Computed values

Calculations on Mo on the Ti site (Mo(Ti)) (site 1 of 3) in tetragonal Ti4CoCu3 (space group P4mm) (1 of 16 replaced) with DFT-r2SCAN yield a density of states within about 0.4 eV of the Fermi level of 0.762 states/eV per atom.

With DFT-PBEsol, we obtain for a neutral Co-on-Fe antisite (Co(Fe)) (next to 4 Fe, 4 Mn and 4 Ni) in monoclinic MnFe4CoNi2 (space group P2/m) (32 atoms/cell) (remark: doubtful) a density of states within about 0.4 eV of the Fermi level of 1.146 states/eV per atom, a spin polarisation near the Fermi level of -4.86 %, a net spin moment of the cell of 33.63 μB and a largest spin moment on one atom of 2.328 μB.

Calculations on a neutral Cr-on-Y antisite (Cr(Y)) in monoclinic Y2Cr2CSi2 (space group C2/m) (28 atoms/cell) with SCAN+rVV10 (remark: doubtful: the cells may be in different spin or electronic states, so their differences needn't come from the stated change) yield a density of states within about 0.4 eV of the Fermi level of 0.443 states/eV per atom.

Calculations on monoclinic In2ZrTe3 (space group C2/m) with DFT-PBEsol yield a volume of 29.9 Å³/atom.

Calculations on Sb on the Se site (Sb(Se)) (site 4 of 4) in hexagonal W3MoSe8 (space group P-6m2) (1 of 24 replaced) with r2SCAN+D3(BJ) yield a lattice constant a of 3.310 Å, a lattice constant c of 26.10 Å, a mean distance from the doped site to its 3 nearest neighbours of 2.738 Å and a change in volume per atom of 0.545 %.

With DFT-PBEsol, we obtain for Rh substituting for Ru in B2 RuAl (space group Pm-3m) (1 in 16) a density of states within about 0.4 eV of the Fermi level of 0.727 states/eV per atom.

Calculations on the (101) facet of tetragonal Ge4Si (space group I41/amd) (d_slab = 11.8 Å, hydrogen termination) with MACE-MPA-0 (machine-learned potential) yield a surface energy relative to the bulk and H2 molecules of 0.269 J/m².

Calculations on the (001) surface of FeGeO3 clinopyroxene (space group C2/c) (5.0 Å film) with DFT-r2SCAN yield an ionization potential of 4.87 eV.